Computed values

Task: estimate the r2SCAN with HSE06 band edges result for a Cu vacancy (V_Cu) in Y3CuSiS7 (P63) (remark: further charges may be stable).
Answer: (+/-) charge transition level above the VBM 0.24 eV and (+/-) charge transition level below the CBM 2.50 eV